Calculated properties

crystal; space group; system; theory; substitution energy [eV]
ordered Mg0.5Cd0.5Te; P-4m2; bismuth atom occupying a tellurium lattice site, 1 in 16; SevenNet-0 (machine-learned potential); 1.35